vdW-DF run on CaScZn₄ (space group F-43m), Hf atom occupying a Sc lattice site (HfSc), 1 in 4 finished: density of states within about 0.4 eV of the Fermi level = 0.574 states/eV per atom
v2-sregTM run on Ni₃GaTe₂ (space group P6₃/mmc) finished: density of states within about 0.4 eV of the Fermi level = 0.598 states/eV per atom
DFT-HSE06 run on HfPdAgIn (space group F-43m), Si atom occupying an In lattice site (SiIn), 1 in 8 finished: density of states within about 0.4 eV of the Fermi level = 0.274 states/eV per atom
TM run on Y9Al3N2 (space group P-3m1), neutral N interstitial, 28-atom cell finished: density of states within about 0.4 eV of the Fermi level = 0.542 states/eV per atom